Calculated properties

| crystal | space group | case | functional | cell volume per atom [A^3/atom] |
|---|---|---|---|---|
| Ge4SeS3 | P1 | - | r²SCAN+rVV10 | 24.3 |
| Mn3Pt4Ni | Cmmm | +3.6% uniaxial strain along [100] | GGA-PBEsol | 13.8 |